Calculated properties

α-aluminum(III) oxide (space group No. 167), Mo in an interstitial position (Mo$_\text{i}$), charge +1, spin 1/2, about Ci symmetry, nucleus: Al with 6 O at 1.84 to 1.98 Å, 3.69 Å from the atom with the most spin, mean of 2 alike; PBEsol on HSE06 geometries (remark: the sign means little, as η is near 1); quadrupole coupling eQVzz/h of ²⁷Al 2.74 MHz
aluminium nitride, Ni at the Al position (Ni$_\text{Al}$), charge -2, spin 1/2, about Cs symmetry, nucleus: Al with 4 N at 1.83 to 1.91 Å, 3.1 Å from the atom with the most spin, mean of 2 alike; r2SCAN on HSE06 geometries; quadrupole coupling eQVzz/h of ²⁷Al -5.17 MHz; net spin on the atom (in its Voronoi cell) 0.003 electrons